## hydroxyl-covered β-Ga$_{2}$O$_{3}$(010) surface bearing 5.8 terminal and 5.8 bridging OH groups nm⁻², reaction O-H* + O-GaMe2* → (O)2GaMe* + CH4 (later ligand exchange; following O-H* + GaMe3 → O-GaMe2* + CH4; the grafted Ga is bonded to one O and one OH of the surface), 1.37 nm² cell
r2SCAN+rVV10 results
bond distance of the new Ga-O bond in the product state: 1.95 Å

## amorphous Al$_{2}$O$_{3}$ with 7.2 OH/nm², reaction GaCl3 → GaCl2* + Cl*, 1.11 nm² cell
r2SCAN+rVV10 results
remark: one patch of a glass that a learned potential made; other bonds change too; the slab has a lower form
product-state length of the newly formed Ga–O bond: 1.97 Å
product-state length of the newly formed Cl–Al bond: 2.18 Å

## α-cristobalite SiO2(101) with 4.9 single silanols per nm², reaction O-GaEt2* + H2O → O-GaEt(OH)* + C2H6 (co-reactant's ligand exchange; following O-H* + GaEt3 → O-GaEt2* + C2H6; the grafted Ga is bonded to one O and one OH of the surface), 1.63 nm² cell
r2SCAN+rVV10 results
bond distance of the new Ga-O bond in the product state: 1.79 Å
bond distance of the new H-O bond in the product state: 0.99 Å

## hexagonal wurtzite ZnO(0001) surface hydroxylated with 5.6 bridge-bonded OH per nm², reaction O-H* + GaEt3 → O-GaEt2* + C2H6 (first ligand exchange), 1.08 nm² cell
r2SCAN+rVV10 results
remark: the polar slab has an unscreened field
bond distance of the new Ga-O bond in the product state: 1.89 Å